## polar orthorhombic (Pca21) Hf0.5Zr0.5O2 with Ge on 3.12% of the cation sites and uncompensated vacancies on 3.12% of the O sites, stress-free, one quasi-random Zr16Hf15GeO62 cell, uniform polarization reversal with oxygen crossing the cation planes, through Pbcm
r2SCAN+rVV10 results
volume per cation site (at the transition state): 32.62 Å³
calculated band gap (at the transition state): 2.54 eV

## Σ9 (114)[1-10] symmetric tilt grain boundary in diamond-cubic Si
r2SCAN meta-GGA results
remark: not checked against measurements; a lower structure may exist; may depend on the cell's size
work of separation: 2.78 J/m²